1. YWAs3 (space group P21/m): r2SCAN average distance d_avg from W to the 5 nearest atoms 2.466 Å